DFT results

Compound & System & Method & Remark & Result \\
\hline
thermal ALD of Ru on Ru(0001) from Ru3(CO)12, then HCHO & doses: 10 Pa for 2 s then 100 Pa for 10 s, with 5 s purges & a mean-field microkinetic model on r²SCAN+rVV10//rev-vdW-DF2 (worse than guessing on published processes) & this model missed its lab check; the model has no sink for the precursor's carbon, so any that stays limits growth; no growth of Ru, with solid C favoured; that may be false, as this functional puts deposition too far uphill; may be a numerical spike; a gap in growth may be false, as a full layer can jam in the model & net Ru loading per cycle at T = 400 °C 0.054 atoms/nm² \\
cleavage of the Si–O bond by aqueous H$_2$F$_3$⁻ in the Si(OH)$_3$-OSiH$_3$ cluster model of SiO$_2$ & 1 M etchant, 3 more waters treated explicitly, associative channel & ωB97M-V/SMD//B3LYP-D4 & this method missed its lab check & Gibbs free energy of activation ΔG‡ at 25 °C for the greatest climb from the reactants or any previously reached minimum 45.7 kJ/mol; log10 of the reaction rate per bond in 1/s from the Eyring equation at 25 °C with 1 M etchant 4.8; log k$_2$ (Eyring, per bond, k$_2$ in M⁻¹ s⁻¹, 25 °C, infinite dilution) 4.8 \\
wurtzite GaN & Ir dopant on a Ga site, net charge +2 e & r²SCAN & - & distance of the iridium atom from its nominal lattice position 0.08 Å \\
gas-phase reaction MoOF4 + cyclo[CH2SiH2CH2SiH2] → MoO(CH2SiH2CH2SiH2F)F3 & second reactant: a molecular model of a carbosilane ring of two Si; surface modeled: a low-k organosilicate & r²SCAN-D4//ωB97X-D3(BJ) & not checked against measurements & Δ$_r$H(298 K) -102.9 kJ/mol \\